Computed values

Calculations on interstitial O in amorphous InGaZnO4 (at a site where it rests at charge 0 as a peroxide ion, with O bonded to Ga at 1.94 Å, In at 2.21 Å, and O bonded to In at 2.10 Å, Zn at 2.17 Å) with HSE (remark: a learned potential made the glass; not checked against measurements, and a related check on crystals missed; a single hole may be bound too weakly; one site in one model) yield an effective correlation energy U_eff of -0.66 eV.